{"formula": "Ag2ZrCl6 (silver zirconium chloride)", "sg": "R-3", "xc": "rVV10", "lowest optical phonon at the zone centre (negative if imaginary) [cm⁻¹]": 27.03}
{"formula": "Sn5S2Se2Te", "sg": "R3m", "case": "+1.2% equibiaxial strain in (10-10)", "xc": "PET-OMat-S (machine-learned potential)", "lowest optical phonon at the zone centre (negative if imaginary) [cm⁻¹]": 25.94}
{"formula": "tantalum disulfide", "sg": "R-3m", "case": "uniaxial strain ∥ [1-100]: -1.6%", "xc": "LDA", "lowest optical phonon at the zone centre (negative if imaginary) [cm⁻¹]": 224.2}
{"formula": "intermetallic Nb5Mo", "sg": "Cmmm", "xc": "PET-OMat-S (machine-learned potential)", "lowest optical phonon at the zone centre (negative if imaginary) [cm⁻¹]": 110.9}
{"formula": "Ni3Pb", "sg": "Pm-3m", "xc": "HSE06", "lowest optical phonon at the zone centre (negative if imaginary) [cm⁻¹]": 114.2}
{"formula": "LaCu2Si3 (lanthanum copper silicide)", "sg": "P6/mmm", "xc": "HSE06", "lowest optical phonon at the zone centre (negative if imaginary) [cm⁻¹]": 103.3}
{"formula": "AgGaSnS4 (silver gallium tin sulfide)", "sg": "I-4", "xc": "PET-OMAD-S (machine-learned potential)", "lowest optical phonon at the zone centre (negative if imaginary) [cm⁻¹]": 56.53}
{"formula": "Al6AsPS4", "sg": "C2/m", "case": "on the lattice of Sc6AsPS4", "xc": "PET-MAD-S 1.6 (machine-learned potential)", "lowest optical phonon at the zone centre (negative if imaginary) [cm⁻¹]": -28.17}